First-principles data

Task: estimate the SevenNet-l3i5 (machine-learned potential) result for NbNi6Al (P-6m2).
Answer: formation energy -0.36 eV/atom

Q: What does PBEsol give for Bi5SbWO12 (P1)?
A: The formation energy is -1.50 eV/atom.

Task: estimate the RPA@r²SCAN result for hexagonal Nb-Cu-Ag compound NbCuAg (P6_3/mmc).
Answer: formation energy 0.14 eV/atom

Task: estimate the rSCAN result for rhombohedral AlBiO3.
Answer: formation energy -2.36 eV/atom

Q: What does r²SCAN+D3(BJ) give for orthorhombic ordered Mg0.8Cd0.2S0.2Se0.8 (Imm2) (remark: doubtful: it includes the strain energy of another functional's geometry)?
A: The formation energy is -1.35 eV/atom.

Task: estimate the RPA@PBEsol result for NiAg3 (Pm-3m) (remark: doubtful: it includes the strain energy of another functional's geometry).
Answer: formation energy 0.19 eV/atom

Q: What does r²SCAN+rVV10 give for triclinic ordered As2Se0.5S0.5 (P-1)?
A: The formation energy is -0.05 eV/atom.

Q: What does r2SCAN give for cubic Mg-Pt-In compound MgPtIn (F-43m)?
A: The formation energy is -0.68 eV/atom.

Q: What does AM05 give for tetragonal Ru-Ni-Cu-Al compound RuNiCuAl2 (I4mm) (remark: doubtful: it includes the strain energy of another functional's geometry)?
A: The formation energy is -0.48 eV/atom.

Task: estimate the SevenNet-l3i5 (machine-learned potential) result for SrMgAl2 (R3m).
Answer: formation energy -0.16 eV/atom

Q: What does LDA+SOC give for trigonal ordered SnSSe0.5Te0.5 (P3m1) (remark: doubtful: it includes the strain energy of another functional's geometry)?
A: The formation energy is -0.30 eV/atom.

Q: What does HSE06 give for tetragonal Pt-Ni-Al compound PtNi4Al5 (P4/mmm)?
A: The formation energy is -0.80 eV/atom.

Q: What does PBEsol give for rhombohedral Na2SrPbCl6 (sodium strontium lead chloride) (R3)?
A: The formation energy is -1.85 eV/atom.

Q: What does optB88-vdW give for hexagonal Y3AuAl3Si2 (yttrium gold aluminum silicide) (P-62m)?
A: The formation energy is -0.74 eV/atom.

Q: What does PBEsol+D3 give for RbNaZn2As2 (P-3m1)?
A: The formation energy is -0.39 eV/atom.

Task: estimate the PET-OMat-S (machine-learned potential) result for tetragonal CaTiCu2Ge (calcium titanium copper germanide) (I-4m2).
Answer: formation energy -0.23 eV/atom

Task: estimate the RPA@r²SCAN result for tetragonal Pd-Ag compound PdAg3 (I4/mmm).
Answer: formation energy -0.05 eV/atom

Task: estimate the rSCAN result for A15 AlV3.
Answer: formation energy -0.17 eV/atom

Task: estimate the r2SCAN result for tetragonal CdSr2O2ClBr (I4mm).
Answer: formation energy -2.34 eV/atom

Q: What does RPA@r²SCAN give for tetragonal AlKGeO4 (I-4)?
A: The formation energy is -2.51 eV/atom.

Q: What does BEEF-vdW give for hexagonal Sc3CuIn3Si2 (scandium copper indium silicide) (P-62m)?
A: The formation energy is -0.34 eV/atom.

Q: What does PET-OMat-S+D3(BJ) (machine-learned potential) give for tetragonal AlMgNS (P4/mmm)?
A: The formation energy is -0.78 eV/atom.

Task: estimate the MS2 result for CsKCd2As2 (P-3m1) (remark: doubtful: it includes the strain energy of another functional's geometry).
Answer: formation energy -0.39 eV/atom

Task: estimate the r2SCAN result for Si5C (Imm2).
Answer: formation energy 0.12 eV/atom